Calculated properties

| Crystal | Symmetry | Functional | Result |
|---|---|---|---|
| Ru3Pt2PdNi6 | Pmm2 | PBEsol | density 12.94 g/cm³; mean distance to the nearest neighbour 2.543 Å; lattice constant a 3.689 Å; lattice constant b 3.720 Å; lattice constant c 10.77 Å; mean distance from the Ru site to its 12 nearest neighbours 2.593 Å |
| Ca₃O₉Ti₂Zr | P3̄m1 | PBEsol | density 4.075 g/cm³; mean distance to the nearest neighbour 2.052 Å; lattice constant a 5.523 Å; lattice constant c 6.961 Å; mean distance from the Ca site to its 12 nearest neighbours 2.789 Å |
| Ba3CoC4 | C2/m | r2SCAN | density 5.154 g/cm³; mean distance to the nearest neighbour 1.968 Å; lattice constant a 17.05 Å; lattice constant b 4.088 Å; β of the conventional cell 99.11 °; mean distance from the Ba site to its first shell of neighbours 3.164 Å |
| CaMn₂O₃ | Cmmm | r2SCAN | density 4.428 g/cm³; mean distance to the nearest neighbour 2.034 Å; lattice constant a 3.943 Å; lattice constant b 11.64 Å; lattice constant c 3.233 Å; mean distance from the Mn site to its 4 nearest neighbours 1.961 Å |
| AgInSSe₂Sr | Cmcm | r2SCAN | density 5.770 g/cm³; mean distance to the nearest neighbour 2.683 Å; lattice constant a 4.091 Å; lattice constant b 13.19 Å; lattice constant c 10.67 Å; mean distance from the In site to its 6 nearest neighbours 2.820 Å |
| LiNiSc₂ | P4/mmm | r2SCAN | density 3.415 g/cm³; mean distance to the nearest neighbour 2.823 Å; lattice constant a 3.194 Å; lattice constant c 7.412 Å; mean distance from the Li site to its 12 nearest neighbours 3.169 Å |
| GePb₇Sn₈ | P4̄ | r2SCAN | density 6.870 g/cm³; mean distance to the nearest neighbour 2.849 Å; lattice constant a 6.682 Å; lattice constant c 13.39 Å; mean distance from the Pb site to its 4 nearest neighbours 2.918 Å |
| Ag₂CuRbSe₂ | C2/m | HSE06 | density 4.522 g/cm³; mean distance to the nearest neighbour 2.588 Å; lattice constant a 9.742 Å; lattice constant b 5.967 Å; lattice constant c 6.608 Å; β of the conventional cell 92.07 ° |